Simulation summary

Crystal & Symmetry & Case & Theory & WF [eV] & experimental value \\
\hline
HfN2Ta & P-6m2 & (11-20) surface, thickness t = 9.0 Å & r2SCAN & 4.21 & - \\
Al2Ni & P-3m1 & (11-20) surface, thickness t = 7.0 Å & PBE & 4.25 & - \\
BaCuInH6 & F-43m & (110) surface, 10.8 Å film & PBE+D4 & 3.82 & - \\
orthorhombic platinum silicide & - & (001) surface, thickness t = 6.0 Å & r2SCAN & 4.82 & PtSi (Pnma): work function 5.4 eV (approximate mid-value of reported values) \\